Computed values

compound & space group & theory & energy relative to competing phases [meV per atom] \\
\hline
GaRuO$_4$ & I4$_1$md & r²SCAN & 4 \\